Simulation summary

## amorphous InGaZnO4 of low density (5.53 g/cm³), O atom (bonded to 2 In and 1 Ga; 2.77 Å from the defect) at an O vacancy holding one H (charge +1; as H on metal; the missing O was bonded to 1 In and 2 Ga; nearest metals Ga at 1.8 Å, Ga at 1.8 Å, In at 2.2 Å, Zn at 3.4 Å and In at 3.4 Å)
DFT (r2SCAN) results
remark: not checked against measurements; a learned potential made the glass; without the cell's charged background, about 0.2 eV higher per unit of positive charge; with the core hole its sign may differ
initial-state O 1s binding-energy shift (relative to its element's mean in the defect-free film): -0.02 eV
initial-state O 1s binding-energy shift (relative to the same atom without the defect): 0.22 eV